DFT results

| crystal | symmetry | case | method | defect formation enthalpy ΔH_f [eV] |
|---|---|---|---|---|
| In2Ga2Se3Te | Cm | neutral Te-on-Se antisite (site 2 of 3), 48-atom cell, from the pure elements | MACE-MPA-0+D3(BJ) (machine-learned potential) | 0.64 |
| Al4MoNbNi2 | P-4m2 | neutral Ni antisite on the Al site (next to 4 Al, 4 Nb and 4 Ni), 32-atom cell, from the pure elements | DFT (r2SCAN) | 0.36 |
| Pd6Pt2V | Fmmm | neutral Pd vacancy defect (next to 8 Pd, 2 Pt and 2 V), 27-atom cell, from the pure elements | DFT (r2SCAN) | 1.23 |
| BiCoLa2Zn | P4/mmm | neutral Bi antisite on the Co site, 30-atom cell, from the pure elements | DFT (r2SCAN) | 2.15 |